Calculated properties

DFT-LDA predicts that a (001)-stacked superlattice of MgO and BeO, both in the sodium chloride structure (2 and 1 cation planes in turn, stress-free, space group Cmc21) (remark: not checked against measurements; the rock-salt cell is probably only metastable; functionals give different forms of the rock-salt cell; functionals give different space groups) has a calculated E_gap of 4.96 eV.

r2SCAN meta-GGA gives copper at an interstitial site in titanium carbosilicide (Ti3SiC2) (No. 194) a Bader charge on Cu of -1.08 e, a local magnetic moment on Cu of 0.0 μB, an Ω_rel of 9.6 Å^3, a shortest Cu-Si interatomic distance of 2.20 Å and a shortest Cu-Ti interatomic distance of 2.69 Å.

r2SCAN ΔSCF on r2SCAN+rVV10 geometries gives a C atom (bonded to H and 2 C) of intact adsorbed MgCp2 on clean (111) surface of rhodium (coverage 1.01 per nm²) (remark: not checked against measurements; partly dissociated, with a bond stretched by over 18%; at best metastable, as a reacted form is lower) a core-level C 1s binding-energy shift (relative to C bonded to H, 2 C and Mg in gaseous MgCp2, after adding the adsorbate-free surface's work function) of -0.86 eV, an initial-state part of the C 1s shift (relative to C bonded to H, 2 C and Mg in gaseous MgCp2, after adding the adsorbate-free surface's work function) of 2.02 eV and a final-state (screening) part of the C 1s shift (relative to C bonded to H, 2 C and Mg in gaseous MgCp2, after adding the adsorbate-free surface's work function) of -2.88 eV.

transition-state theory on rev-vdW-DF2//r2SCAN+rVV10 gives the reaction MoO2Cl2 → MoOCl2* + O* at a full inhibitor layer of butylphosphonic acid (bound by BuPO3H2 → PC4H10O3* + ½ H2; 5.9 per nm²) on bare molybdenum(110) (1.54 nm² cell, gas at 10 Pa) (remark: not checked against measurements; a structure isn't fully relaxed; from a constrained structure, not a true saddle; its electronic state is in doubt; the adsorbed precursor is ionized, so this holds only at about one per cell; the final products' energy is unknown; the inhibitors move aside, over an unknown barrier; with estimated vibrations) a log10 of the site-normalised net rate (s⁻¹) at 250 °C, parallel reactions not considered of -48.7, a log10 of the site-normalised net rate (s⁻¹) at 400 °C, parallel reactions not considered of -38.1 and a log10 of the site-normalised net rate (s⁻¹) at 550 °C, parallel reactions not considered of -31.3.

HSE06 hybrid DFT predicts that Se_Te defect in a free-standing 2H-MoTe2 monolayer (remark: such sites, shapes and spins missed their lab check) has a net spin magnetic moment (q = 0) of 0.0 μB, a shortest Se–Mo bond length, charge state 0 of 2.52 Å, a Bader (QTAIM) charge of the Se atom, q = 0 of -0.62 e, a shortest Se–Mo bond length, charge state -1 of 2.53 Å and a Bader (QTAIM) charge of the Se atom, q = -1 of -0.64 e.

r2SCAN+rVV10 gives a surface Cl atom (bonded to Si; level with the surface's top heavy atom; one of 9 alike) of chlorine-passivated Si(111) surface with one Cl per outermost Si atom a d(Cl–Si) of 2.06 Å.

r2SCAN meta-GGA predicts that a free-standing 1.11 nm thick (0001) film of MoP (P-6m2) (7 atomic layers, both faces P-terminated) (remark: not checked against measurements) has a per-atom excess energy E_exc vs. bulk (0 K, extra atoms vs. black P) of 0.216 eV/atom and an excess energy per unit nominal surface area at 0 K with black P as the reference for surplus atoms of 1.33 J m⁻².

one-shot HSE06 on r2SCAN+rVV10 orbitals and geometries predicts that a free-standing (100) film of 3 cation layers cut from polar orthorhombic (Pmn21) HfO2 (indexed on a 3.4 × 5.1 × 3.8 Å cell, bare) (remark: not checked against measurements; it may have no barrier to the lower form; only metastable; the k-mesh can miss a band edge) has an EA (bulk band edge, mean of both faces) of 1.24 eV.